crystal; case; functional; remark; N 1s BE shift vs. defect-free bulk in the initial-state approximation (single atom 3.5 Å from the defect centre, higher-valued of 2 environments at this distance) [eV]; initial-state ΔBE(N 1s) vs. defect-free crystal (single atom at r = 3.6 Å from defect center) [eV]; initial-state ΔBE(N 1s) vs. defect-free crystal (single atom at r = 3.7 Å from defect center) [eV]
gallium nitride; F_{N}–Sc_{Ga}, charge state 0; r²SCAN; such values missed their lab check; 0.00; 0.29; -0.33